Calculations on Y$_2$Mo$_2$Si$_2$C (space group C2/m) with r2SCAN yield a unscreened plasma energy of free electrons of 2.40 eV, a least unscreened plasma energy over polarisations of 2.06 eV, a lowest plasmon of 17.67 eV, a sunlight absorbed by an opaque piece of 48 %, a daylight through a 10 nm film of 23 % and a width of hyperbolic range of 0.00 eV.
With r2SCAN, we obtain for Zn$_3$V$_2$TeO$_{10}$ (space group P2$_1$/c) a bulk over shear modulus of 2.76, a longitudinal sound speed of 4.81 km/s, a transverse sound speed of 2.38 km/s, a mean sound speed of 2.67 km/s, a Debye temperature of 333 K and a minimum lattice thermal conductivity of 0.94 W/(m K).
Calculations on NpAm$_2$O$_6$ (space group P$\bar{3}$m1) with r2SCAN yield a net magnetic moment of 1.4 μB/atom.
Calculations on Ba$_6$SbI$_3$Br$_2$ (space group C2/m) with r²SCAN+rVV10 yield a plasma frequency of 3.25 eV, a rms Fermi velocity of 5.55 ×10⁵ m/s, a resistivity times mean free path of 27.2 ×10⁻¹⁶ Ω m², a lowest plasma frequency of 3.18 eV, a highest plasma frequency of 3.38 eV and a resistivity times mean free path along best axis of 25.4 ×10⁻¹⁶ Ω m².
Calculations on CaFeGa$_4$ (space group Pmma) with r2SCAN yield a nearest neighbours (Fe–Ga) of 2.34 Å and a nearest neighbours (Ca–Ga) of 2.99 Å.
With r2SCAN, we obtain for SrCa$_2$Au$_4$ (space group Immm) a colour CIELAB (L*) of 76, a colour CIELAB (a*) of -1, a colour CIELAB (b*) of 2 and a colour CIELAB (C*) of 2.
Calculations on AgHg2InTe4 (space group I-42m) with r²SCAN+rVV10 yield a states at Fermi level with spin-orbit coupling of 0.008 per eV per atom.
With r2SCAN, we obtain for LaYPt$_2$Si$_2$ (space group P$\bar{3}$m1) a volume of 21 Å³/atom.